Computed values

gas-phase reaction LaCp3(SMe2) → LaCp3 + Me2S
functional: PBE0-D3(BJ)
La-S distance to the leaving ligand in the reactant: 3.067 Å
total Wiberg-Mayer bond order to the leaving ligand: 0.36
relaxed force constant of the bond that breaks: 41 N/m
Bader charge on the leaving ligand in the reactant: 0.05 e
electronic dissociation energy to unrelaxed fragments: 80 kJ/mol